Calculated properties

Crystal & Symmetry & Case & Method & Calculated minimum direct band gap [eV] \\
\hline
Bi₂Sn₂O₇ (bismuth pyrostannate) & C2/m, No. 12 & P = 12 GPa & DSH & 3.173 \\